Crystal; Case; Functional; Alloy formation energy referenced to the corresponding NbPtSe2Te2 and NbPtS2Te2 sheets [meV per atom]
Nb2 Pt2 S3 Se1 Te4; nanosheet; PET-MAD-S 1.6 (machine-learned potential); 0.856